Simulation summary

| crystal | space group | case | functional | remark | mean electron effective mass [m_e] |
|---|---|---|---|---|---|
| ordered CdSe0.8Te0.2 | I-4m2 | - | DFT (r2SCAN) | - | 0.09 |
| Ga4Al4P7Sb | Pm | - | DFT (r2SCAN) | doubtful | 0.33 |
| ordered CdS0.6Se0.4 | R3m | - | DFT-LDA | - | 0.07 |
| ordered AlP0.75As0.25 | Cm | uniaxial strain ∥ [010]: -3.6%, transverse dimensions constant | DFT (PBE) | doubtful | 0.32 |
| Sn3GeSi2N8 | Pm | +3% biaxial strain in the (001) plane, other dimensions held | DFT (PBEsol) | - | 0.21 |
| LaGe2TaO8 | I-4m2 | - | DFT (PBE) | - | 0.43 |
| CdAlInTe4 | I-4 | - | DFT (r2SCAN) | doubtful | 0.50 |
| InGaS3 | R32 | - | DFT (PBE) | - | 0.08 |
| ordered Ge0.5Si0.5O2 | Pmn2_1 | - | DFT (r2SCAN) | - | 0.40 |
| AgInClBr | Amm2 | -1.5% uniaxial strain along [100], other dimensions held | rev-vdW-DF2 | - | 0.39 |
| In2GaAlO6 | Cm | +1% (001) biaxial strain | DFT (PBE) | - | 0.22 |
| SiGe3N4O2 | P1 | +1.6% uniaxial strain along [010], other dimensions held | DFT (PBE) | - | 0.36 |
| HfMoO5 | C2/m | Cm order with 86% unlike pairs | DFT (r2SCAN) | doubtful | 1.03 |
| AlNbO4 | Pbcn | - | DFT (PBEsol) | doubtful | 0.97 |
| In2Ge2O5 | P-3m1 | - | r²SCAN+rVV10 | - | 0.20 |
| SnO | - | two-dimensional crystal | DFT-LDA | - | 0.91 |